- calcite-type VBO3, (10-14) face, top layer O, then VBO: r2SCAN+U half the trace of the surface stress tensor (tensile positive) 1.4 N/m
- U2O2IBr in P4mm: r2SCAN+rVV10 net magnetization 0.00 μB/atom
- Ag2 Mg1 S4 Si1 in I-4, no. 82, phosphorus on the silicon site: r2SCAN with HSE06 band edges PL FWHM (300 K, hole capture, initial charge 0) 0.50 eV
- Ba1 Fe1 La2 S5 in I4/mcm, no. 140, (101) face, top layer half a layer of S, then La, from the bulk band edges: r²SCAN ionization energy 4.25 eV
- As6 O24 Sr1 Zr4 in R-3, no. 148, antisite arsenic on the zirconium sublattice, Wyckoff site 6c, atomic coordinates 0, 0, 0.36: r2SCAN with HSE06 band edges (remark: further charges may be stable) (+/−) CTL above the VBM 3.12 eV, (+/−) CTL below the CBM 3.28 eV
- SrMg4Ag2 in P42/mnm: r²SCAN shortest Mg–Ag distance 2.85 Å, shortest Sr–Ag distance 3.36 Å
- Ag2 Ge1 S2 Te1 in Imm2, no. 44, antimony on the germanium site: r2SCAN+rVV10 with HSE06 band edges PL FWHM (300 K, hole capture, initial charge 0) 0.28 eV
- Ag1 Cu3 O2 in R-3m, no. 166, (0001) face, top layer O, then AgCu3: r²SCAN displacement of surface oxygen atoms away from the middle of the slab 0.05 Å